Calculated properties

1. ordered In₀.₇₅Ga₀.₂₅N (I4̄2m): HSE06 hybrid DFT complexity factor of the electrons in HSE06 0.9, electron mass in HSE06, in the lightest direction 0.09 mₑ, electron mass in HSE06, in the heaviest direction 0.10 mₑ, least vertical distance from the electrons' band to the next, near its edge, in HSE06 2.98 eV, assured complexity factor of the electrons in HSE06 0.9, assured density-of-states mass of the electrons in HSE06 0.09 mₑ